Formula  Symmetry  Case  Method  Theoretical minimum direct band gap [eV]  lab value
Ga₂AlP₃  P3m1  +1% biaxial strain in the (0001) plane  GLLB-SC  2.886  -
Li₂Sc₂STe₃  C2  -  DD-r²SCANH  3.324  -
LaYO₃  P2₁/m  -  HSE06 hybrid DFT  4.314  -
CdGaAsS  R3m  -  HSE06 hybrid DFT  1.419  -
GaAlPSb  P-4m2  -  MN15  2.219  -
ordered InAs₀.₄Sb₀.₆  Imm2  -  r²SCAN0  0.820  InAs0.4Sb0.6 (alloy, F-43m): optical gap = 0.1 eV (298 K, approximate composition of gap minimum; may be raised by Moss-Burstein shift, optical absorption)
CdBeZn₂S₄  P3m1  +6.75% shear strain between [1-100] and [0001]  HISS+SOC  3.402  -
BiSAt  P2₁/m  +3% uniaxial strain along [100]  r²SCAN+rVV10  1.805  -
La₃InS₆  R3  -  HSE06 hybrid DFT  2.950  -
CsNa₂LaI₆  R3  -  DD-RSH-CAM  5.755  -
HgN₂  C2/m  -  HSE06 hybrid DFT  1.473  -
In₃GaAsPSb₂  Cm  -  mBJ  0.192  -